Simulation summary

Calculations on MgCdSTe in R3m with DFT (r2SCAN) yield a wavenumber of the lowest-lying optical phonon at the Brillouin zone centre (negative if imaginary) of 53.42 1/cm, an average lattice thermal conductivity at 300 K of 7.194 W/m-K, a κph(300 K) perpendicular to the c axis of 8.255 W/m-K and an orientation-averaged phonon thermal conductivity at 300 K for isotopically pure material of 7.428 W/m-K. Calculations on Cu2 Te3 Zr1 in C2/m with DFT-PBEsol yield a wavenumber of the lowest-lying optical phonon at the Brillouin zone centre (negative if imaginary) of 41.81 1/cm. Calculations on Cs1 Cu1 S1 in Cmcm with PET-OMat-S (machine-learned potential) yield a wavenumber of the lowest-lying optical phonon at the Brillouin zone centre (negative if imaginary) of 37.32 1/cm. Calculations on VWSi2C4 in P3m1 with DFT (r2SCAN) yield a wavenumber of the lowest-lying optical phonon at the Brillouin zone centre (negative if imaginary) of 95.93 1/cm. With hybrid DFT (HSE06), we obtain for Mo1 Pd4 in I4/m (biaxial ε∥ = +2%, (001) plane) a wavenumber of the lowest-lying optical phonon at the Brillouin zone centre (negative if imaginary) of 137.9 1/cm. With DFT-PBEsol, we obtain for Ba2 Cr1 O4 in I4/mmm a wavenumber of the lowest-lying optical phonon at the Brillouin zone centre (negative if imaginary) of 102.3 1/cm. Calculations on ZrSn3S6Se2 in R-3m with PET-MAD-S 1.6 (machine-learned potential) yield a wavenumber of the lowest-lying optical phonon at the Brillouin zone centre (negative if imaginary) of 53.77 1/cm, an average lattice thermal conductivity at 300 K of 4.450 W/m-K, a κph(300 K) perpendicular to the c axis of 3.843 W/m-K, a κL along the c axis at 300 K of 5.663 W/m-K and an orientation-averaged phonon thermal conductivity at 300 K for isotopically pure material of 4.506 W/m-K. With hybrid DFT (HSE06), we obtain for Ga1 Hf1 Pt1 in P63/mmc a wavenumber of the lowest-lying optical phonon at the Brillouin zone centre (negative if imaginary) of 32.95 1/cm. Calculations on Na2HgSiSe4 in I-42m with PET-OMat-S (machine-learned potential) yield a wavenumber of the lowest-lying optical phonon at the Brillouin zone centre (negative if imaginary) of 31.22 1/cm. With rVV10, we obtain for Al1 La2 Sb1 Te6 in Cm a wavenumber of the lowest-lying optical phonon at the Brillouin zone centre (negative if imaginary) of -52.37 1/cm. Calculations on cubic perovskite CsCaCl3 in Pm-3m with DFT-PBEsol yield a wavenumber of the lowest-lying optical phonon at the Brillouin zone centre (negative if imaginary) of 43.29 1/cm. Calculations on Cs1 Ge1 Se3 in P-1 with DFT (r2SCAN) yield a wavenumber of the lowest-lying optical phonon at the Brillouin zone centre (negative if imaginary) of 36.24 1/cm, an ε∞ (isotropic average) of 5.339 and a static refractive index n(0) averaged over directions of 2.311.